DFT (r2SCAN) gives tetragonal BaIn₂Ga₂ in I4/mmm (+3.6% biaxial strain in the (110) plane) (remark: doubtful) a lowest optical phonon at the zone centre (negative if imaginary) of 43.05 cm⁻¹.
GAM predicts that monoclinic nickel diphosphide in C2/c (-1.5% biaxial strain in the (010) plane) has an energy relative to the unstrained cell of 5.248 meV/atom and a mean in-plane stress, positive in tension of -3.662 GPa.
DFT (r2SCAN) predicts that CuHg2AlTeS3 in P1 has a volume of 24 Å³ per atom.
PET-OMat-S (machine-learned potential) predicts that In2CoNiSb2 in R3m has a volume of 20 Å³ per atom.
DFT (PBEsol) predicts that GaAl2Bi3 in Pmn21 (remark: metallic, and in good metals electrons carry most of the heat; the lattice part leaves out scattering by electrons, so may be too high) has a lowest optical phonon at the zone centre (negative if imaginary) of 29.71 cm⁻¹, a mean lattice thermal conductivity at 300 K of 11.97 W/(m K) and a mean lattice thermal conductivity at 300 K with a single isotope of each element of 12.00 W/(m K).
DFT (PBEsol) predicts that hexagonal Ba₃Sr in P6̄m2 (remark: doubtful) has a mean Fermi velocity of 1.980 10⁵ m/s.
DFT-LDA predicts that rhombohedral Cu₃Sn₂S₂ in R3̄m (on the lattice of Pd3Sn2S2) (remark: doubtful) has a density of states within about 0.2 eV of the Fermi level of 0.455 states/eV per atom.
DFT (r2SCAN) gives hexagonal titanium arsenide in P6̄m2 (-3% biaxial strain in the (0001) plane, other dimensions held) a magnetic moment of 0.4 μB per atom.